{"compound": "GaP", "space_group": "F-43m", "system": "substitutional B on the Ga site at the (111) intrinsic stacking fault, defect charge of 0", "method": "r2SCAN (VASP)", "remark": "not checked against measurements; no larger than its uncertainty", "change in the fault energy per 1% of sites (of the Ga sites, estimated for a dilute random solution) [mJ/m²]": 0.2}
{"compound": "Au", "space_group": "Fm-3m", "system": "Cd substituting for Au at the (111) coherent twin boundary", "method": "r2SCAN (VASP)", "remark": "this method missed its lab check", "change in the fault energy per 1% of sites (estimated for a dilute random solution) [mJ/m²]": -0.8}
{"compound": "Cu", "space_group": "Fm-3m", "system": "As substituting for Cu at the (111) coherent twin boundary", "method": "DFT-r2SCAN", "remark": "this method missed its lab check", "change in the fault energy per 1% of sites (estimated for a dilute random solution) [mJ/m²]": -6.1}
{"compound": "Zr", "space_group": "P63/mmc", "system": "V on Zr's site at the I2 stacking fault on (0001)", "method": "DFT-r2SCAN", "remark": "this method missed its lab check", "change in the fault energy per 1% of sites (estimated for a dilute random solution) [mJ/m²]": -8.9}
{"compound": "Al", "space_group": "Fm-3m", "system": "Cu substituting for Al at the (111) coherent twin boundary", "method": "r2SCAN (VASP)", "remark": "this method missed its lab check", "change in the fault energy per 1% of sites (estimated for a dilute random solution) [mJ/m²]": 1.6}
{"compound": "Ag", "space_group": "Fm-3m", "system": "substitutional Co on the Ag site at the (111) intrinsic stacking fault", "method": "DFT-r2SCAN", "remark": "this method missed its lab check", "change in the fault energy per 1% of sites (estimated for a dilute random solution) [mJ/m²]": 3.6}
{"compound": "Rh", "space_group": "Fm-3m", "system": "Cr on Rh's site at the coherent twin boundary on (111)", "method": "DFT-r2SCAN", "remark": "this method missed its lab check", "change in the fault energy per 1% of sites (estimated for a dilute random solution) [mJ/m²]": -4.3}
{"compound": "Pt", "space_group": "Fm-3m", "system": "In substituting for Pt at the (111) coherent twin boundary", "method": "DFT-r2SCAN", "remark": "this method missed its lab check", "change in the fault energy per 1% of sites (estimated for a dilute random solution) [mJ/m²]": -3.1}